Computed values

We ran HSE06 on AuCa8Pd5Zn2 (space group Fmm2, #42) (Fmm2 chemical order, 33% hetero-pairs) (remark: doubtful: it includes the strain energy of another functional's geometry) and found that its formation enthalpy is -0.65 eV atom⁻¹.

We ran SCAN on GaO3Sc (space group R3m, #160) and found that its formation enthalpy is -2.71 eV atom⁻¹.